## InBeAs [P6₃/mmc, #194]
GGA-PBEsol results
theoretical electronic band gap: 0.00 eV

## PbMgSSe [Pmm2]
r²SCAN results
theoretical electronic band gap: 0.91 eV

## cubic Laves phase HfV₂
optB88-vdW results
theoretical electronic band gap: 0.00 eV
observed: band gap 0 eV (C15 Laves (MgCu2 type), a metal, no gap)

## BaPbZr₂O₆ [Pmm2, #25]
PBEsol+U results
theoretical electronic band gap: 3.35 eV

## Al₄TeSe₂S [P3, #143], +1% biaxial strain in the (0001) plane
PBE+D3(BJ) results
theoretical electronic band gap: 1.07 eV

## ZrSi3C4 [P3m1]
HSE results
theoretical electronic band gap: 1.10 eV

## KLaTi₂O₆ [P4/mmm, #123]
GW (G0W0 from PBE) results
theoretical electronic band gap: 3.32 eV

## Au₂NaClBr₂ [P3m1, #156], at 2 GPa
r²SCAN results
theoretical electronic band gap: 0.32 eV

## ScInGa2O6 [R3]
PBE0 results
theoretical electronic band gap: 5.21 eV

## rhombohedral LaAlO₃, +1% biaxial strain in the (11-20) plane
HSE06@PBE results
theoretical electronic band gap: 5.30 eV
observed: unstrained LaAlO3 (perovskite, R-3c): band gap 5.6 eV

## Heusler TiCo₂Sn
r²SCAN results
theoretical electronic band gap: 0.00 eV

## ScAl2B5N8 [Cm]
PBE0 results
theoretical electronic band gap: 4.44 eV